Ag2UW2O10 (Pnma) / r²SCAN / density of states effective mass for electrons 13 m_0 / NC (300 K) 1.1e+21 cm^-3 / energy separation between the two lowest conduction bands 0.00 eV / effective mass (holes) 3.2 m_0 / mdh* 5.2 m_0 / VB effective density of states at 300 K 3e+20 cm^-3
Rb2K2OCl2 (I4/mmm) / r²SCAN+rVV10 / density of states effective mass for electrons 0.46 m_0 / NC (300 K) 7.9e+18 cm^-3 / energy separation between the two lowest conduction bands 1.48 eV / effective mass (holes) 1.8 m_0 / mdh* 6.2 m_0 / VB effective density of states at 300 K 3.9e+20 cm^-3